Computed values

1. amorphous indium gallium zinc oxide with an atomic ratio of In:Ga:Zn = 3:1:1, O atom (bonded to 1 In, 1 Ga and 2 Zn; 3.30 Å from the defect) at interstitial H (charge +1; as a hydroxyl; nearest metals In at 2.6 Å, Zn at 2.7 Å, In at 2.7 Å, Ga at 2.7 Å and In at 2.8 Å): r2SCAN (remark: such values missed their lab check; a learned potential made the glass) oxygen-17 quadrupolar coupling C_Q 1.48 MHz, EFG asymmetry parameter η 0.63
2. gaseous IrBr(CO)2, name: bromodicarbonyliridium: ωB97M-V//ωB97X-D3(BJ) √⟨r²⟩ of the excess-electron orbital at the anion's equilibrium structure 2.0 Å
3. gaseous NtBu⁺, rearranged, cation of: tert-butylnitrene: ωB97M-V//ωB97X-D3(BJ) GS spin multiplicity 2
4. zinc replacing one host atom in the outermost plane of the palladium (100) surface: RPBE on rescaled rev-vdW-DF2 geometries (remark: the same calculation in rev-vdW-DF2 missed its lab check on pure metals) formation energy of substitutional Zn on the Pd site (referenced to the elemental solids) -1.32 eV, energy of the impurity at this site relative to the same kind of site 3.9 Å deep (negative means more stable here) 0.15 eV
5. AlMe2(OiPr) adsorbed on TiN(111), with a full layer of NH in the places of the next N, coverage 1.08 per nm², intact: r²SCAN+rVV10 (remark: an idealized termination) min. d(Al–N), adsorbate Al to surface N 1.98 Å, d_min(H···O) for N-H···O hydrogen bonds donated by the surface 1.70 Å, largest change in d(Al–O) from the free to the adsorbed molecule 0.074 Å, largest change in d(Al–C) from the free to the adsorbed molecule 0.048 Å
6. LaCl2⁺ formation from gas-phase LaHCl2 (e⁻ + LaHCl2 → LaCl2⁺ + H + 2e⁻): CCSD(T)//ωB97X-D3(BJ) (remark: not checked against measurements) 0 K thermochemical threshold energy 8.84 eV
7. breakdown of W(CO)5 already adsorbed on tungsten (110) into W(CO)4* and CO*: r²SCAN+rVV10//rev-vdW-DF2 (remark: this method puts whole depositions too far uphill) reaction energy for separately adsorbed reactants and products -0.22 eV
8. tetragonal lead(II) titanate, chromium substituting for lead (Cr_Pb): HSE06 (remark: a further charge may be stable; this method missed its lab check) most positive stable charge state 3 e, lowest stable charge state 0.00 e
9. a Si dangling bond (backed by one Ge, one O and one Si) near the interface of HfO2/SiO2 on Si0.5Ge0.5(001) strained to Si, 0.4 Å into the Si0.5Ge0.5 from interface 4, the lower (001) face of Si0.5Ge0.5 against SiO2, total charge 0, reaction: Si• + H2 → Si-H + H: r2SCAN (remark: one path at one site in one model; the released atom ends up bonded, not free; the products have a lower arrangement; only H's modes are counted; the same calculation in HSE06 missed its lab check) zero-point energy of the transition state minus that of the reactant state, with hydrogen -0.150 eV, ΔE_ZPE‡ (forward, D) -0.106 eV, zero-point correction to the reverse barrier with hydrogen -0.163 eV, zero-point contribution to the barrier of the back reaction with deuterium -0.116 eV, zero-point vibrational energy (ZPVE) correction to the energy of reaction, with H 0.013 eV, ΔZPE of reaction for D 0.009 eV
10. SrMgPt in Pnma, r2SCAN structure, axes b < a < c: r²SCAN + SOC + Boltzmann transport with a constant relaxation time (remark: the same calculation in r2SCAN missed its lab check on Hall coefficients for a constant mean free path; the mean Hall coefficient's sign depends on the scattering that is assumed) ordinary R_H at 295 K (H ∥ a, low-field limit, negative if electron-like) -0.188 ×10⁻¹⁰ m³/C, ordinary R_H (B ∥ b, B → 0, 295 K) 7.57 ×10⁻¹⁰ m³/C, low-field ordinary Hall coefficient R_H at 295 K for B ∥ c 2.07 ×10⁻¹⁰ m³/C, direction-averaged ordinary low-field Hall coefficient R_H at 295 K (negative for electrons) 3.15 ×10⁻¹⁰ m³/C
11. gas-phase dissociation Si(NEt2) → Si + NEt2: B2GP-PLYP-D3(BJ)//ωB97X-D3(BJ) (remark: not checked against measurements) dissociation energy at 0 K 3.89 eV
12. second intermediate in the aqueous cleavage of the Ge-O bond of Ge(OH)2F-OSiH3 (a cluster model of SiGe's oxide) by F⁻, 3 further explicit waters, etchant at 1 mol/L, associative path; at this point: adduct: B3LYP-D4/C-PCM d(Ge–O) for the bond to the leaving group 1.844 Å
13. hafnium(III) nitride in Fm-3m, No. 225, randomly placed O atoms on N sites, 12.0 defects per 100 lattice sites, i.e. 24% of the N sublattice, static lattice, directionally averaged: PBEsol + Kubo-Greenwood (remark: not checked against measurements) ρ_res 23.1 μΩ cm, specific residual resistivity of the defects ρ_0/c 1.9 μΩ cm per % of sites
14. the gas-phase ion-pair formation e⁻ + SiCl2(PH3) → SiCl(PH3)⁺ + Cl⁻ + e⁻: B2GP-PLYP-D3(BJ)//ωB97X-D3(BJ) (remark: not checked against measurements) 0 K thermochemical threshold energy 7.15 eV
15. amorphous Al2O3 with 7.2 OH per nm², Si atom (in C3H9Si; bonded to 3 C, and to O of the surface) of reacted SiMe3Cl (split into C3H9Si (on O) and Cl (with no bond to the surface)), coverage 0.90 per nm²: r²SCAN+rVV10 (remark: one small patch, and a learned potential made the glass; the surface is metastable, as it has a lower form; other products may be lower) minimum bond distance r_min(Si–C) 1.86 Å, distance from Si to its farthest bonded C neighbor 1.87 Å, Si–O bond length to the surface 1.64 Å, Δz above the uppermost heavy atom of the adsorbate-free surface 1.2 Å
16. reaction of Rh(CH2CHCH2)3(g) with 27/8 (CH3)3CNH2(g) to give Rh(s), 21/4 CH3CH2CH3(g) and 27/8 CH2CNH(g): ωB97M(2) with measured sublimation enthalpies (remark: the same calculation in ωB97M-V missed its lab check) enthalpy of reaction at 298 K 2.67 eV